Calculations on the fluorine-aluminum pair (F(O)–Al(Hf)) in baddeleyite-type HfO2 (q = 0, 3-fold coordinated O site, host O–Hf bond lengths 2.04–2.14 Å) with r2SCAN meta-GGA yield a QTAIM charge of a single Hf atom 3.2 Å away from the defect centre of 2.66 e, a QTAIM charge of a single O atom 3.2 Å away from the defect centre of -1.35 e, a QTAIM charge of a single O atom 3.3 Å away from the defect centre of -1.29 e, a QTAIM charge of a single O atom 3.6 Å away from the defect centre of -1.35 e, a Bader charge of one O atom 3.7 Å from the defect center (lower value of the 2 types at that distance) of -1.36 e and an O Bader charge averaged over 2 atoms of the type with the higher signed value among 2 types 3.7 Å from the defect center of -1.29 e.
Calculations on a Hf atom (in C12H29HfN3; bonded to 3 N, and to 2 O of the surface) of the adsorbed product of the step O-Hf(NEt2)3* + H → O-Hf(NEt2)2(NEtCHMe)* + H2 (earlier: Hf(NEt2)4 binds at O-H and loses NEt2 as HNEt2) on α-cristobalite SiO2(101) slab with single (Q3) silanols at a coverage of 4.9 nm⁻² (0.61 nm⁻² coverage) with r2SCAN on r2SCAN+rVV10 geometries (remark: the product may have lower forms) yield an initial-state Bader charge of Hf (no core hole) of 2.44 e, a Bader charge of Hf with the core hole (hole charge included) of 2.39 e, a ground-state μ_spin(Hf) of 0.09 Bohr magnetons, a Hf local magnetic moment (spin part, with core hole) of 0.42 Bohr magnetons and a number of electrons gained by the adsorbate on core-hole formation from Bader analysis, which overestimates the charge transfer of 0.22.